Simulation summary

Within DFT (PBEsol), Ag1 Ba2 Mg3 in #166 is found to have a bulk modulus B of 26 GPa.

Within r²SCAN+D3(BJ), Hf1 Se2 Te2 Ti1 in #10 is found to have a bulk modulus B of 30 GPa.

Within HSE06 hybrid DFT, Fe1 Ta5 in #123 is found to have a bulk modulus B of 171 GPa.

C1 Ga1 Nb1 Zr1 in #164 was studied in DFT (PBEsol), where its bulk modulus B equals 162 GPa.

MgCd2Zn3Se6 in Cm was studied in MACE-MPA-0+D3(BJ) (machine-learned potential), where its bulk modulus B equals 53 GPa.

Within DFT (PBEsol), Hf1 In1 Nb3 Pt1 in #1 is found to have a bulk modulus B of 167 GPa.

Within PET-OMat-S (machine-learned potential), HfTiSi in I4/mmm is found to have a bulk modulus B of 134 GPa.

VNi2Si3 in P-4m2 was studied in DFT (PBEsol), where its bulk modulus B equals 172 GPa.

Within PET-MAD-S 1.6+D3(BJ) (machine-learned potential), As3 In8 P4 Sb1 in #156 is found to have a bulk modulus B of 60 GPa.

CsSrCO3F in P-6m2 was studied in SevenNet-0 (machine-learned potential), where its bulk modulus B equals 42 GPa.

Within vdW-DF, Ir1 Pd1 in #123 is found to have a bulk modulus B of 217 GPa.

TiIn6 in Fm-3m was studied in HSE06 hybrid DFT, where its bulk modulus B equals 57 GPa.

Within DFT (PBEsol), Ba2 O6 S1 Sr1 in #225 is found to have a bulk modulus B of 126 GPa.

S2 Se1 Te3 Zn6 in #156 was studied in Stillinger-Weber (force field), where its bulk modulus B equals 89 GPa.

Within PET-OMAD-S (machine-learned potential), Bi2 Ca1 N6 Zn3 in #1 is found to have a bulk modulus B of 115 GPa.

O2 Sb1 Y2 in #139 was studied in DFT (PBEsol), where its bulk modulus B equals 79 GPa.

Within SevenNet-l3i5 (machine-learned potential), Ga2 Y1 Zn2 in #139 is found to have a bulk modulus B of 81 GPa.

Mo2 N3 Ti1 Zr6 in #12 was studied in DFT (PBEsol), where its bulk modulus B equals 161 GPa.

Ge1 La2 Sn1 Zn2 in #187 was studied in HSE06 hybrid DFT, where its bulk modulus B equals 69 GPa.

Within DFT (PBEsol), potassium tetrachloropalladate (K$_2$PdCl$_4$) in #123 is found to have a bulk modulus B of 14 GPa.

ordered HgTe$_{0.25}$S$_{0.75}$ in #215 was studied in DFT (PBEsol), where its bulk modulus B equals 54 GPa.

Within MACE-MPA-0+D3(BJ) (machine-learned potential), Sc3BiSe4Cl4 in Cm is found to have a bulk modulus B of 26 GPa.

Rh1 Ru2 Sc3 in #164 was studied in PET-OMAD-S (machine-learned potential), where its bulk modulus B equals 140 GPa.

Within MACE-MPA-0 (machine-learned potential), Br4 In2 Na1 Rb1 in #10 is found to have a bulk modulus B of 17 GPa.

Within MACE-MPA-0 (machine-learned potential), C2 N1 Ta1 Ti2 in #156 is found to have a bulk modulus B of 286 GPa.

Cu1 Hf2 Sb3 in #115 was studied in PET-OMAD-S (machine-learned potential), where its bulk modulus B equals 97 GPa.

Within HSE06 hybrid DFT, Ga2 Ir1 in #71 is found to have a bulk modulus B of 151 GPa.

Within HSE06 hybrid DFT, Hf2RuN3 in Immm is found to have a bulk modulus B of 286 GPa.

Within PET-MAD-S 1.6 (machine-learned potential), As1 Br1 Zn2 in #122 is found to have a bulk modulus B of 41 GPa.

Zr2TiAu in P4/mmm was studied in PET-OMat-S (machine-learned potential), where its bulk modulus B equals 108 GPa.

Cu1 Hf1 Ti1 in #107 was studied in PET-MAD-S 1.6 (machine-learned potential), where its bulk modulus B equals 112 GPa.

Within SevenNet-l3i5 (machine-learned potential), Al1 Co4 Ga5 Ir2 in #139 is found to have a bulk modulus B of 207 GPa.